DFT results

[HSE06 ΔSCF on r2SCAN+rVV10 geometries] Al₂O₃ (amorphous, 7.2 surface F per nm²), surface F atom (bonded to 2 Al; 0.1 Å above the adsorbate-free surface's top heavy atom) beside intact adsorbed BCl3, surface concentration Γ = 0.90 nm⁻² (remark: its lab check passed, but had no case like this; one small patch, and a learned potential made the glass; the surface is metastable, as it has a lower form; partly dissociated, with a bond stretched by over 18%; at best metastable, as a reacted form is lower; a bond of the surface opens): F 1s XPS binding energy referred to the vacuum level of the surface before adsorption and calibrated to a single measured peak = 692.58 eV
[PBEsol] adsorbed silver cluster of 3 atoms on the clean Ta-terminated θ-TaN(0001) surface, energetically preferred flat adsorption geometry: shortest Ag-Ag bond length in the cluster = 2.92 Å, d_min(Ta_surf) = 2.77 Å, sum of the Bader charges of the cluster atoms = -1.09 e, cluster net spin magnetic moment from Hirshfeld analysis = 0.0 μB, energy to detach the cluster from the support with its shape held frozen (positive if bound) = 7.68 eV
[r2SCAN+rVV10] OH-covered monoclinic HfO₂(1̄11) (2.3 terminal OH nm⁻², 2.3 bridging OH nm⁻²), band of the bend of OH bonded to two Hf (the lower in wavenumber of 2 such; 3 modes per cell), A_cell = 1.3 nm² (remark: such values missed their lab check in r2SCAN+rVV10): intensity-weighted ⟨ν̃_harm⟩ = 944 cm^-1, harmonic frequency with H replaced by D = 689 cm^-1
[r²SCAN] amorphous In-Ga oxide (In:Ga = 1:5), O atom (bonded to 2 In and 1 Ga; 3.59 Å from the defect) at an O vacancy (charge 0; the missing O was bonded to 2 In and 2 Ga; nearest metals In at 2.0 Å, In at 2.0 Å, Ga at 2.1 Å, Ga at 2.5 Å and Ga at 3.1 Å) (remark: such values missed their lab check; a learned potential made the glass): oxygen-17 quadrupolar coupling C_Q = 5.70 MHz, electric field gradient asymmetry parameter = 0.64
[LDA] Pca2₁ HfO₂ with 3.12% Ce on the cation sites, stress-free, single Hf₃₁CeO₆₄ special quasirandom structure, lowest-barrier path found without constraints for polarization reversal in 32 formula units (remark: not checked against measurements): polarization reversal barrier = 60.4 meV per formula unit
[r2SCAN+rVV10] W on S's site beside a vacancy of S across the layer in free-standing monolayer 2H-WS2 (remark: not checked against measurements): binding energy of the complex (neutral pair from neutral constituents, isolated defects minus complex) = 0.25 eV
[r2SCAN+rVV10] Sc-doped polar orthorhombic HfO₂ (Pca2₁) with Sc on 6.25% of cation sites and charge-compensating vacancies on 1.56% of O sites, film orientation (111), +3% biaxial strain, Hf₃₀Sc₂O₆₃ simulation cell, one quasi-random structure: crystal density = 9.777 g/cm3, effective frequency of the polar phonons = 262 cm^-1
[PBE0-D3(BJ)//ωB97X-D3(BJ)] the gas-phase ligand exchange MoO2I2 + SiH(CH3)3 → MoH(O)2I + SiI(CH3)3 (remark: not checked against measurements): activation enthalpy ΔH‡ at 298 K for the singlet pathway from isolated reactants = 69.3 kJ mol⁻¹